MoTa4 (I4/mmm), (101) surface, film thickness 9.5 Å | r²SCAN | mean distance to the nearest neighbour: 2.721 Å | distance between the film's outermost nuclei: 8.497 Å | shortest distance between two atoms: 2.589 Å
LaScPd6 (P4/mmm), neutral La vacancy, 32-atom cell, from the pure elements | PBEsol | formation energy: 5.05 eV
Ir9ZrHf2 (P4/mmm) | LDA (remark: doubtful: it includes the strain energy of another functional's geometry) | formation energy: -0.75 eV/atom
Si2PN (P2/m) | r²SCAN0 (remark: doubtful: it includes the strain energy of another functional's geometry) | energy of mixing from SiN and SiP in the Pnnm structure: 272.6 meV/atom
PuOBr (P4/nmm), (100) surface, film thickness 10.1 Å | HSE06 (remark: doubtful: it includes the strain energy of another functional's geometry) | surface energy: 0.51 J/m2
Zr3Pd2Pt2As4 (Fmm2) | GLLB-SC | calculated band gap: 1.03 eV
Mg2B (C2/m) | optB86b-vdW (remark: doubtful: it includes the strain energy of another functional's geometry) | formation energy: -0.07 eV/atom
YK2SbS4 (P2/m), neutral Y_K (site 1 of 2), 32-atom simulation cell | ωB97X (remark: doubtful: the moment doesn't fit the electron count, so bands are partly filled on this k-mesh) | calculated widest gap near the Fermi level: 2.176 eV | calculated gap between filled and empty levels: 0.000 eV | net spin moment of the cell: 1 μB | largest spin moment on one atom: 0.356 μB
Mo13Ti13Si2C24 (R3), near configuration | r²SCAN | lattice constant a: 11.00 Å | lattice constant c: 15.89 Å | shortest distance between the two Si atoms: 2.327 Å
Al3Fe2Mn, (101)-oriented film, approx. thickness: 8 Å, orientation: {310} (parent cubic basis), substitution: Cd for outermost Al | AM05 | work function: 3.79 eV
BV2 (P-3m1) | PET-MAD-S 1.6 (machine-learned potential) | volume: 11.4 Å³/atom
WSSe (P-6m2), Fe_W (next to 6 S), 1 out of 8 | PET-OMat-S+D3(BJ) (machine-learned potential) | substitution energy: 2.36 eV
CoTi5 (P6_3/mmc) | PBEsol | elastic constant C33: 193.3 GPa | elastic constant C44: 51.40 GPa | Poisson's ratio (Hill average): 0.322 | longitudinal speed of sound in a polycrystal: 6.172 km/s | transverse speed of sound in a polycrystal: 3.162 km/s | elastic Debye temperature: 423.2 K
ZrCs2Cl4Br2 (C2/m), (001) surface, film thickness 12.2 Å | HSE06 | mean distance to the nearest neighbour: 2.776 Å | distance between the film's outermost nuclei: 9.541 Å | shortest distance between two atoms: 2.456 Å
Ba2H3Br (P-3m1), Se_Br, 1 out of 9 | EV93 (remark: doubtful: the k-mesh, or the interpolation on it, may be too coarse) | net spin moment of the cell: 0.490 μB | largest spin moment on one atom: 0.026 μB
NiAs-type CuSn, Pd_Sn, doped with 12.5% palladium | PBEsol | density of states within about 0.4 eV of the Fermi level: 0.366 states/eV per atom
ordered CaZnSi0.5Ge0.5 (P-6m2), (11-20) surface, film thickness 8.4 Å | HSEsol (remark: doubtful: it includes the strain energy of another functional's geometry) | surface energy: 1.19 J/m2
Au3Ba2 (R-3m), (10-11) surface, film thickness 12.2 Å | HSE06 | work function: 1.94 eV
Sr2CuNi3Sb4 (C222), Pt substituting for Ni (5-fold site), 1 in 9 | optB86b-vdW | density of states within about 0.4 eV of the Fermi level: 0.478 states/eV per atom
MgCd3S3Se (Pm), I substituting for S (site 3 of 3), 1 in 12 | HSE06 | substitution energy: 1.89 eV
InAgMg2Te4 (I-42m), Pb_In, 1 out of 5 | HSE06 | calculated widest gap near the Fermi level: 0.910 eV | net spin moment of the cell: 1 μB | largest spin moment on one atom: 0.148 μB
hexagonal YGaO3 (P63cm) | DSH | calculated widest gap near the Fermi level: 6.094 eV | calculated gap between filled and empty levels: 6.094 eV
ZnFe8 (I4/mmm), neutral V_Fe (14-fold site), 27-atom simulation cell | PBEsol+DMFT | largest lasting moment of a d shell in the paramagnet: 1.988 μB | largest instantaneous moment of a d shell: 2.461 μB
Hf3S4Se2 (P31m), 2D sheet, 2 monolayers | rev-vdW-DF2 (remark: doubtful) | electron affinity: 5.31 eV